With r2SCAN, we obtain for monoclinic Cu$_4$PtRh$_3$ (P2/m, no. 10) (external pressure of 4 GPa) a density of states within about 0.2 eV of the Fermi level of 0.806 states/eV per atom.

With r2SCAN, we obtain for Co2C (Pnnm) (-0.8% uniaxial strain along [001]) a density of states within about 0.2 eV of the Fermi level of 0.893 states/eV per atom, an energy relative to the unstrained cell of 0.589 meV/atom and a uniaxial stress, positive in tension of -2.666 GPa.

With r2SCAN, we obtain for Rh2CoPb (I4/mmm) (+1.5% shear strain between [001] and [100]) (remark: doubtful: it relaxed to a cell whose proportions differ from the given one's by over 8%) a density of states within about 0.2 eV of the Fermi level of 0.363 states/eV per atom, a mean Fermi velocity of 5.970 10⁵ m/s, a spin polarisation near the Fermi level of -10.03 %, a largest spin moment on one atom of 2.114 μB, an energy relative to the unstrained cell of 0.855 meV/atom and a shear stress of 1.188 GPa.

With HSE12s, we obtain for orthorhombic PdHf$_2$N (Cmcm, no. 63) a density of states within about 0.2 eV of the Fermi level of 0.538 states/eV per atom.